{"formula": "In2LiAgTe4", "sg": "Aem2", "xc": "DFT (r2SCAN)", "remark": "doubtful: it includes the strain energy of another functional's geometry", "formation energy per atom [eV per atom]": -0.55}
{"formula": "Al5W2Ti", "sg": "P4/mmm", "xc": "BEEF-vdW", "formation energy per atom [eV per atom]": -0.17}
{"formula": "CdCoLa2Mg", "sg": "P4/mmm", "xc": "AM05", "formation energy per atom [eV per atom]": -0.08}
{"formula": "Ga2Ru2Ge", "sg": "P-3m1", "xc": "MACE-MPA-0 (machine-learned potential)", "formation energy per atom [eV per atom]": -0.22}
{"formula": "WCd3N4", "sg": "I-42m", "xc": "MACE-MPA-0 (machine-learned potential)", "formation energy per atom [eV per atom]": -0.01}
{"formula": "Pt4Ti2HfSb4", "sg": "Ama2", "xc": "TPSS", "remark": "doubtful: it includes the strain energy of another functional's geometry", "formation energy per atom [eV per atom]": -0.71}
{"formula": "SnTe3", "sg": "Cmcm", "xc": "SevenNet-0 (machine-learned potential)", "remark": "doubtful: it includes the strain energy of another functional's geometry", "formation energy per atom [eV per atom]": -0.14}
{"formula": "B7As3Sb4", "sg": "R3", "xc": "DFT (r2SCAN)", "formation energy per atom [eV per atom]": 0.18}
{"formula": "Ni2Pd2TiHf2Sb4", "sg": "Pm", "xc": "BLYP", "remark": "doubtful: it includes the strain energy of another functional's geometry", "formation energy per atom [eV per atom]": -0.33}
{"formula": "Zr3W3Ir2", "sg": "Pmm2", "xc": "hybrid DFT (HSE06)", "formation energy per atom [eV per atom]": -0.24}
{"formula": "Al6Sr4O12S", "sg": "I-43m", "xc": "DFT (r2SCAN)", "formation energy per atom [eV per atom]": -3.29}
{"formula": "InB3PBi3", "sg": "Pmm2", "xc": "DFT (r2SCAN)", "formation energy per atom [eV per atom]": 0.54}
{"formula": "Ti6Bi2O", "sg": "C2/m", "xc": "DFT (LDA)", "remark": "doubtful: it includes the strain energy of another functional's geometry", "formation energy per atom [eV per atom]": -0.75}
{"formula": "CuSiS2Se", "sg": "C2/m", "xc": "OFR2", "remark": "doubtful: it includes the strain energy of another functional's geometry", "formation energy per atom [eV per atom]": -0.41}
{"formula": "Co2Li2TeO6", "sg": "C2/m", "xc": "PBE+U", "formation energy per atom [eV per atom]": -1.73}
{"formula": "Al8Mo4U", "sg": "I4/mmm", "xc": "MACE-MPA-0 (machine-learned potential)", "formation energy per atom [eV per atom]": -0.18}
{"formula": "Mn4CuC2As", "sg": "P-6m2", "xc": "DFT-PBEsol", "formation energy per atom [eV per atom]": -0.02}
{"formula": "Pt2SrB2", "sg": "Fddd", "xc": "DFT (LDA)", "remark": "doubtful: it includes the strain energy of another functional's geometry", "formation energy per atom [eV per atom]": -0.56}
{"formula": "SrHOCl", "sg": "P63mc", "xc": "DFT-PBEsol", "formation energy per atom [eV per atom]": -2.20}
{"formula": "Zr3S4SeTe", "sg": "P3m1", "xc": "PET-MAD-S 1.6 (machine-learned potential)", "remark": "doubtful: it includes the strain energy of another functional's geometry", "formation energy per atom [eV per atom]": -1.65}
{"formula": "Co2Ru2NbTi", "sg": "Imm2", "xc": "DFT (r2SCAN)", "formation energy per atom [eV per atom]": -0.11}
{"formula": "BiIn3Ag12", "sg": "Im-3m", "xc": "TM", "remark": "doubtful: it includes the strain energy of another functional's geometry", "formation energy per atom [eV per atom]": -0.03}
{"formula": "ordered Hf0.5Ti0.5Te2", "sg": "P2/c", "xc": "r²SCAN+D3(BJ)", "formation energy per atom [eV per atom]": -0.90}
{"formula": "In2NiYb", "sg": "Cmcm", "xc": "MACE-MPA-0 (machine-learned potential)", "formation energy per atom [eV per atom]": -0.44}